Calculated properties

At the DFT (r2SCAN) level, Mg₁₂PdCu₆ (space group Im3̄) shows a shortest Cu–Cu distance of 2.38 Å, a shortest Mg–Cu distance of 2.51 Å and a shortest Mg–Pd distance of 2.90 Å.